Calculations on a (114) slab of Mn5In2Si [I4/mmm, no. 139] with PET-MAD, on structures that it relaxed and DFT didn't (remark: on the second side of (114), next to Mn) yield a MLIP activation barrier E_a for dissociation of adsorbed N2 at MLIP-optimized geometries of 0.79 eV and an energy of the N2 dissociation transition state, optimised and evaluated with a machine-learned interatomic potential of -1.35 eV.

With PET-MAD, on structures that it relaxed and DFT didn't, we obtain for a (110) slab of Mn2FeSi [F-43m, no. 216] (remark: on (110), next to Fe and Mn) a MLIP activation barrier E_a for dissociation of adsorbed N2 at MLIP-optimized geometries of 0.69 eV and an energy of the N2 dissociation transition state, optimised and evaluated with a machine-learned interatomic potential of -0.76 eV.